Formula; Symmetry; System; Method; Remark; Result
gas-phase dissociative electron attachment e⁻ + GeCl3(StBu) → GeCl3 + StBu⁻; -; -; r2SCAN-D4//ωB97X-D3(BJ); not checked against measurements; minimum energy thermochemically required for the reaction at 0 K 0.97 eV
SiH3Cl adsorbed on Si-terminated NiSi2(111) precovered with 3.3 (EtCp) per nm²; -; 1.54 nm² surface supercell; rev-vdW-DF2; "the layer has a lower arrangement that the search missed; the search may have missed a lower arrangement of the layer"; "q_ads (Bader) -0.03 e; adsorption-induced work function change 0.37 eV; upper end of the adsorbate's harmonic vibrational spectrum 2209 cm^-1"
zinc blende gallium arsenide; F-43m; platinum on the gallium site (PtGa), spin magnetic moments of 1 and 0 μB in charge states 0 and -1, respectively; DD-r2SCAN; "the spin is unsure; a lower electronic state was found; such values missed their lab check"; "vertical transition energy for radiative electron capture, initial charge state 0 0.45 eV; vertical excitation energy from the defect level to the CBM, initial charge state -1 0.77 eV; vertical transition energy for radiative hole capture, initial charge state -1 0.58 eV; Franck-Condon photoionization energy for hole release from charge 0 0.90 eV"
W(CO)6* → W(CO)5* + CO* on Si-terminated tetragonal WSi2(112); -; -; rev-vdW-DF2; this method puts whole depositions too far uphill; reaction energy at infinite separation of the adsorbed species -0.40 eV
InGaZnO4 in the amorphous state; -; "In atom (neighbours O at 2.12, 2.19, 2.19, 2.21 and 2.28 Å; H at 1.79 Å; nearest metal Ga at 2.96 Å; 1.79 Å from the defect) at interstitial H (charge -1; as H on metal; nearest metals In at 1.8 Å, In at 1.8 Å, Ga at 2.7 Å, Ga at 3.1 Å and In at 3.2 Å)"; DFT (r2SCAN); "such values missed their lab check, which had only other elements; a learned potential made the glass; usually not the lowest form at this charge"; "¹¹⁵In NMR quadrupolar coupling parameter C_Q -199 MHz; EFG asymmetry parameter η 0.65"
α-As2Te3; C2/m; I on Te's site, on the 4i site with 3 As neighbours at a mean 2.82 Å, with the pure elements as reservoirs; hybrid DFT (HSE06); "a lower state may be missing; not checked against measurements"; "formation energy for EF in the middle of the band gap 0.22 eV; energetically most favorable charge state, Fermi level halfway between VBM and CBM 1 e; formation energy E_f of the defect with charge +1 for a Fermi level at the top of the valence band -0.16 eV; formation energy E_f of the defect with charge -1 for a Fermi level at the top of the valence band 0.71 eV"
amorphous phase of In-Ga-Zn-O with 1:4:1 cation stoichiometry; -; "Zn atom (neighbours O at 1.92, 1.96 and 1.98 Å; H at 1.70 Å; nearest metal Ga at 2.88 Å; 1.7 Å from the defect) at an O vacancy holding one H (charge 0; as H on metal; the missing O was bonded to 1 In, 1 Ga and 1 Zn; nearest metals Ga at 1.7 Å, In at 1.8 Å, Zn at 2.1 Å, Ga at 3.5 Å and Zn at 3.6 Å)"; LAK on r2SCAN geometries; "a learned potential made the glass; it may ionize in a larger cell; this form is never the stable one in HSE06"; "atomic s spin population ρs in the PAW sphere 0.023 electrons; spin-up minus spin-down p occupancy of the atom's PAW sphere 0.029 electrons; local d spin magnetization in the PAW sphere 0.009 electrons"
V_O–N complex near the a-Al2O3/a-InGa3Zn2O8 interface; -; 0.8 Å from interface 2 on the amorphous InGa3Zn2O8 side; HISS; "one site in one model; a lower structure may be missing; includes a wider rearrangement of the stack; not checked against measurements"; "binding energy with respect to atomic N (positive = exothermic binding), q = +2 → +2 0.86 eV; energy required to remove the N atom to a free atom, with the Fermi level at the VBM of amorphous InGa3Zn2O8 4.89 eV; nitrogen binding energy (positive when bound, relative to the free atom) for a midgap Fermi level in amorphous InGa3Zn2O8 1.26 eV"
In in place of one Al atom in the top plane of the Al/Rh-terminated RhAl(110) surface; -; -; RPBE on rescaled rev-vdW-DF2 geometries; the same calculation in rev-vdW-DF2 missed its lab check on pure metals; "energy change on replacing one aluminum atom with indium drawn from gaseous InH3 less 3/2 H2, the removed atom going to solid aluminum -1.35 eV; E_seg (vs. equivalent site 4.3 Å deep, negative when this site is preferred) -1.67 eV"
(2×2)-O/Ru(0001) (0.25 ML, hcp hollow); -; "surface Ru atom (bonded to 9 Ru, and to N of the adsorbate; 1.1 Å below the adsorbate-free surface's top heavy atom; one of 2 alike) beside intact adsorbed Hf(NMe2)4, at a coverage of 0.99/nm²"; r2SCAN ΔSCF on r2SCAN+rVV10 geometries; its lab check passed, but had no case like this; "ruthenium 3d5/2 electron binding energy below the Fermi level after calibration against a single experimental peak 279.67 eV; EB(Ru 3d5/2) − EB(substrate Ru 3d5/2) -0.33 eV; Ru 3d5/2 CLS in the initial-state approximation, relative to the substrate peak -0.27 eV; relaxation contribution to the Ru 3d5/2 chemical shift with respect to the substrate peak -0.06 eV"
scandium trialuminide (Al3Sc); Pm-3m; free-standing (100) slab, 0.61 nm thick,, 3 atomic layers thick, Al-terminated top and bottom, top side covered with 6 ordered O adatoms per nm², current in the [010] direction at 300 K; RPBE on rescaled r2SCAN geometries; not checked against measurements; "Sharvin conductance per unit width with EF shifted by -0.2 eV 5.02 G₀/nm; Sharvin conductance per unit width with EF shifted by -0.1 eV 5.25 G₀/nm; Sharvin conductance per unit width with EF shifted by +0.1 eV 3.77 G₀/nm; Sharvin conductance per unit width with EF shifted by +0.2 eV 4.06 G₀/nm"
imidazole adsorbed on bare Cu(111); -; undissociated, 1.14 molecules/nm²; vdW-DF2; the same calculation in r2SCAN+rVV10 missed its lab check; adsorption energy E_ads (negative = exothermic) -0.64 eV
HCl adsorbed on β-Si3N4(0001) with 6.0 OH and 6.0 NH per nm²; -; coverage 0.67 per nm², intact; r2SCAN+rVV10; "not checked against measurements; the surface is metastable, as it has a lower form"; adsorption energy E_ads (negative = exothermic) -0.36 eV
the gas-phase reaction SiCl2(thf) → SiCl2 + THF; -; thf: tetrahydrofuran; a collision-limit estimate on CCSD(T)//PBE0-D3(BJ); not checked against measurements; "maximum possible log10 k∞ at 200 °C, k∞ in s⁻¹ 10.1; maximum possible log10 k∞ at 300 °C, k∞ in s⁻¹ 11.5; maximum possible log10 k∞ at 400 °C, k∞ in s⁻¹ 12.5"
Nb; Im-3m; jump of one solute Ta atom into a neighboring Nb vacancy, 2.86 Å jump with fractional vector 0.5, 0.5, 0.5; RPBE; not checked against measurements; activation barrier for the jump 0.74 eV
bare Co(0001); -; "reaction HfCl4 → HfCl3* + Cl* at a full inhibitor layer of (dimethylamino)trimethylsilane (bound by SiMe3(NMe2) → SiC5H14N* + ½ H2; 2.0 per nm²), less one molecule per cell,, 1.47 nm² cell"; r2SCAN+rVV10; "not checked against measurements; from a constrained structure, not a true saddle"; "transition-state energy relative to the separated reactants -2.41 eV; activation barrier from the adsorbed state 0.12 eV; change in transition-state energy on inhibition, inhibited minus uninhibited, most favourable site on each surface -0.34 eV"